crystal & symmetry & theory & superconducting temperature by anisotropic Eliashberg theory [K] \\
\hline
Bi$_{4}$PbPd$_{2}$ & I4/mmm & anisotropic Eliashberg theory in PBEsol & 3.5 \\
PtLi$_{3}$Ge$_{3}$ & P$\bar{4}$m2 & anisotropic Eliashberg theory in PBEsol & 0.0 \\
PaTh$_{3}$C$_{4}$ & Cmmm & anisotropic Eliashberg theory in PBEsol & 15.5 \\
ScMoC2 & P63/mmc & anisotropic Eliashberg theory in PBEsol & 39.3 \\
V6CoGa & Pm-3 & anisotropic Eliashberg theory in PBEsol & 16.4 \\
Mg$_{2}$Sc$_{2}$O & Fd$\bar{3}$m & anisotropic Eliashberg theory in PBEsol & 0.0 \\
LiC$_{5}$ & Cmmm & anisotropic Eliashberg theory in PBEsol & 0.5 \\
Al$_{9}$Co$_{3}$Y$_{2}$ & Cmcm & anisotropic Eliashberg theory in PBEsol & 0.0 \\
NbTi$_{3}$N$_{4}$ & P6$_{3}$/mmc & anisotropic Eliashberg theory in PBEsol & 12.8 \\
MgLa$_{3}$ & P4/mmm & anisotropic Eliashberg theory in PBEsol & 7.5 \\
Bi$_{2}$Pb$_{2}$Pd & P4/nmm & anisotropic Eliashberg theory in PBEsol & 3.7 \\
Be$_{2}$NbC$_{2}$ & P6$_{3}$/mmc & anisotropic Eliashberg theory in PBEsol & 14.4 \\
Ta$_{3}$Zr$_{2}$C$_{4}$O & R$\bar{3}$m & anisotropic Eliashberg theory in PBEsol & 12.6 \\
MoRe3O8 & P2 & anisotropic Eliashberg theory in PBEsol & 0.0 \\
TcNbSi & P$\bar{6}$2m & anisotropic Eliashberg theory in PBEsol & 15.0 \\
Ru$_{2}$BaB$_{2}$ & I4/mmm & anisotropic Eliashberg theory in PBEsol & 5.1 \\
V$_{5}$CN$_{4}$ & P$\bar{6}$m2 & anisotropic Eliashberg theory in PBEsol & 0.0 \\
In$_{4}$LiSe$_{5}$ & I4/m & anisotropic Eliashberg theory in PBEsol & 2.6 \\
Tc$_{5}$Si$_{3}$ & I4/mcm & anisotropic Eliashberg theory in PBEsol & 12.3 \\
SnSbSe$_{3}$ & R3m & anisotropic Eliashberg theory in PBEsol & 6.3 \\
NbC$_{8}$ & P6/mmm & anisotropic Eliashberg theory in PBEsol & 3.3 \\
ScTi4N5 & I4/m & anisotropic Eliashberg theory in PBEsol & 7.3 \\
Be$_{4}$BC & P4/mmm & anisotropic Eliashberg theory in PBEsol & 0.7 \\
PaSn4 & I4/m & anisotropic Eliashberg theory in PBEsol & 0.0 \\